Computed values

According to PBEsol + Boltzmann transport with a constant mean free path, Mo6SbS8 in R-3 (r2SCAN structure) (remark: not checked against measurements) has a relative resistivity change in a transverse magnetic field (orbital effect, averaged over three axes, B times mean free path of 100 T nm) of 1.8 %, a relative resistivity change in a transverse magnetic field (orbital effect, averaged over three axes, B times mean free path of 1000 T nm) of 45 %, a longitudinal orbital MR (three-axis average, field × mean free path = 100 T nm) of 1.0 % and a longitudinal orbital MR (three-axis average, field × mean free path = 1000 T nm) of 24 %.
At the r2SCAN meta-GGA level, interstitial O in amorphous In-Ga-Zn oxide (In:Ga:Zn = 1:1:2) (charge -1, with O bonded to In at 2.14 Å, In at 2.17 Å, In at 2.44 Å) (remark: a learned potential made the glass) shows a q_Bader of that O of -0.95 e.
At the r2SCAN+rVV10//rev-vdW-DF2 level, the bond-breaking step that turns adsorbed PH3 into adsorbed PH2 plus hydrogen adatom on Co/Si-terminated CoSi(100) (remark: the same calculation in rev-vdW-DF2 missed its lab check; the saddle is mainly another motion than the bond's breaking; the slab's lower magnetic state isn't used) shows an activation energy (E_a) relative to the adsorbed reactant state of 0.91 eV and a transition-state energy relative to the gas-phase reactant of -0.94 eV.
According to RPBE//rev-vdW-DF2, B–Cl bond scission of BCl* to B* + Cl* over Rh(211) (remark: not checked against measurements) has a reaction energy with each species adsorbed separately of -0.60 eV.